DFT results

DFT (r2SCAN) predicts that S migration along the Σ9 (221)[1-10] symmetrical tilt grain boundary in fcc Rh (remark: this method missed its lab check; may depend on the cell's width) has an Em(S_i) along [11-4], interstitial or interstitialcy of 3.11 eV.